Re3Se2Te4 [P3m1]; r2SCAN+D3(BJ); theoretical density: 9.056 g/cm³; mean distance to the closest neighbouring atom: 2.628 Å; cell parameter a: 3.575 Å; lattice parameter c: 20.33 Å; Re-site bond length averaged over the 6 nearest neighbours: 2.629 Å